We ran HSE06 hybrid DFT on a neutral V$_{O}$ center (next to 1 Ag, 2 Pt and 1 Sc) in ScAgPtO$_{4}$ (Imma) (relative to the pure elements, supercell of 28 atoms) (remark: doubtful: it includes the strain energy of another functional's geometry) and found that its defect formation energy is 2.49 eV.

We ran MACE-MPA-0 (machine-learned potential) on a neutral V$_{Co}$ center in CoNi$_{2}$ (Immm) (27-atom supercell, Ni-rich conditions) and found that its defect formation energy is 1.68 eV.

When a neutral Li$_{Ge}$ center in LiLuPdGe (F-43m) (relative to the pure elements, supercell of 32 atoms) is calculated with DFT (PBEsol), the defect formation energy is 2.32 eV.

When a neutral Sn-on-S antisite (site 7 of 8) in HfSn2PtS8 (P3m1) (36-atom cell, from the pure elements) is calculated with vdW-DF (remark: doubtful: it includes the strain energy of another functional's geometry), the defect formation energy is 1.57 eV.

When a neutral O-site vacancy (V(O)) (next to 1 Al, 1 Mn and 1 W) in Al2MnWO8 (Cmmm, #65) (relative to the pure elements, supercell of 48 atoms) is calculated with r2SCAN+rVV10, the defect formation energy is 3.50 eV.

We ran DFT (PBEsol) on a neutral V$_{As}$ center (site 4 of 5) in GaAl$_{5}$As$_{5}$Sb (Pm) (relative to the pure elements, supercell of 48 atoms) and found that its defect formation energy is 3.95 eV.

We ran r2SCAN meta-GGA on a neutral Li$_{i}$ center in AgCd$_{3}$PS$_{6}$ (Cc) (relative to the pure elements, supercell of 44 atoms) and found that its defect formation energy is -0.50 eV.

We ran DFT (PBEsol) on a neutral La$_{i}$ center in La$_{6}$IrP$_{2}$Se$_{3}$ (P-1) (relative to the pure elements, supercell of 36 atoms) and found that its defect formation energy is 2.96 eV.

We ran SevenNet-l3i5 (machine-learned potential) on a neutral Ti vacancy in K2Ag2TiSe4 (C222) (36-atom cell, from the pure elements) and found that its defect formation energy is 5.46 eV.

We ran r2SCAN meta-GGA on a neutral Te vacancy (site 2 of 6) in HgZnTe2 (P1) (24-atom cell, from the pure elements) and found that its defect formation energy is 1.44 eV.

When a neutral Sb$_{Fe}$ center in BaFe$_{4}$Sb$_{12}$ (Im-3) (relative to the pure elements, supercell of 34 atoms) is calculated with r2SCAN+rVV10, the defect formation energy is 1.24 eV.

When a neutral V$_{Pt}$ center in Ca$_{2}$PtPdSn$_{4}$ (Amm2) (relative to the pure elements, supercell of 32 atoms) is calculated with optB86b-vdW (remark: doubtful: it includes the strain energy of another functional's geometry), the defect formation energy is 1.93 eV.

When a neutral Pt-on-Hf antisite in HfPtNiZn (F-43m) (32-atom cell, from the pure elements) is calculated with BEEF-vdW (remark: doubtful: it includes the strain energy of another functional's geometry), the defect formation energy is 1.42 eV.

We ran DFT (PBEsol) on a neutral Hg-on-Pd antisite (next to 6 Hg and 3 La) in LaPdHg (P31m) (27-atom cell, from the pure elements) and found that its defect formation energy is 0.59 eV.

We ran DFT-LDA on a neutral V$_{Ge}$ center (site 2 of 2) in ordered Sn$_{0.25}$Ge$_{0.75}$Se$_{2}$ (C2) (relative to the pure elements, supercell of 36 atoms) (remark: doubtful: it includes the strain energy of another functional's geometry) and found that its defect formation energy is 2.17 eV.

We ran r2SCAN meta-GGA on a neutral v$_{V}$ center in V$_{3}$Cu (Pm-3n) (32-atom supercell, V-rich conditions) (remark: doubtful) and found that its defect formation energy is 1.99 eV.

When a neutral V$_{Al}$ center (site 7 of 7) in ordered In$_{0.125}$Al$_{0.875}$P$_{0.25}$As$_{0.75}$ (R3m) (relative to the pure elements, supercell of 48 atoms) is calculated with r2SCAN+D3(BJ), the defect formation energy is 4.71 eV.

When a neutral Sn vacancy in Ba2Ag4SnGe3 (P-4m2) (40-atom cell, from the pure elements) is calculated with r2SCAN meta-GGA (remark: doubtful), the defect formation energy is 1.08 eV.

We ran MACE-MPA-0 (machine-learned potential) on a neutral Co-on-Hf antisite in Hf2Co6B (P4/mmm) (36-atom cell, from the pure elements) and found that its defect formation energy is 2.56 eV.

When a neutral Zr$_{Hf}$ center in Hf$_{2}$ZrW$_{3}$C$_{6}$ (C2/m) (relative to the pure elements, supercell of 24 atoms) is calculated with PET-OMat-S (machine-learned potential), the defect formation energy is 0.05 eV.

We ran HSE06 hybrid DFT on a neutral Y$_{Sc}$ center (site 1 of 2) in Y$_{3}$Sc$_{4}$N$_{7}$ (R-3m) (relative to the pure elements, supercell of 42 atoms) (remark: doubtful: it includes the strain energy of another functional's geometry) and found that its defect formation energy is 0.53 eV.

When a neutral N interstitial in Ta4Nb2C3 (P31m) (27-atom cell, from the pure elements) is calculated with DFT (PBEsol), the defect formation energy is -2.17 eV.

We ran PET-OMAD-S (machine-learned potential) on a neutral P$_{C}$ center (site 2 of 2) in Ti$_{5}$C$_{3}$P$_{2}$ (R-3m) (relative to the pure elements, supercell of 40 atoms) and found that its defect formation energy is 0.59 eV.

We ran optB88-vdW on a neutral Ga$_{i}$ center in Pt$_{3}$GaO$_{8}$ (R-3m) (relative to the pure elements, supercell of 24 atoms) (remark: doubtful: it includes the strain energy of another functional's geometry) and found that its defect formation energy is -2.40 eV.

When a neutral Sn vacancy (6-fold site) in ZrCuSn (P31m) (27-atom cell, from the pure elements) is calculated with PET-MAD-S 1.6 (machine-learned potential), the defect formation energy is 2.05 eV.

When a neutral In$_{Ti}$ center (next to 2 Hf, 4 In and 6 Ti) in Hf$_{2}$Ti$_{4}$In$_{3}$ (C2/m) (relative to the pure elements, supercell of 27 atoms) is calculated with r2SCAN+SOC (remark: doubtful: it includes the strain energy of another functional's geometry), the defect formation energy is -0.11 eV.

When a neutral Ag vacancy (site 5 of 5) in Ag7Te3Se (Cm) (33-atom cell, from the pure elements) is calculated with OFR2 (remark: doubtful: it includes the strain energy of another functional's geometry), the defect formation energy is 0.27 eV.

When a neutral V$_{Te}$ center in Hg$_{2}$TeBr$_{3}$ (P2$_{1}$/c) (relative to the pure elements, supercell of 24 atoms) is calculated with optB88-vdW, the defect formation energy is 1.28 eV.

We ran PET-OMat-S (machine-learned potential) on a neutral V$_{Ti}$ center in ZrTiSnS$_{6}$ (P3m1) (relative to the pure elements, supercell of 36 atoms) (remark: doubtful: it includes the strain energy of another functional's geometry) and found that its defect formation energy is 7.32 eV.

When a neutral Bi-on-Sr antisite in LiSrBi (Pnma) (24-atom cell, from the pure elements) is calculated with optB88-vdW (remark: doubtful: it includes the strain energy of another functional's geometry), the defect formation energy is 2.61 eV.

When a neutral V$_{Co}$ center (site 5 of 6) in Co$_{3}$Cu$_{2}$ (Cm) (30-atom supercell, Cu-rich conditions) is calculated with r2SCAN meta-GGA, the defect formation energy is 1.45 eV.

When a neutral V$_{Hf}$ center (site 3 of 4) in ordered Hf$_{0.8}$Ti$_{0.2}$S$_{0.8}$Se$_{1.2}$ (P3m1) (relative to the pure elements, supercell of 45 atoms) is calculated with mBEEF (remark: doubtful: it includes the strain energy of another functional's geometry), the defect formation energy is 7.27 eV.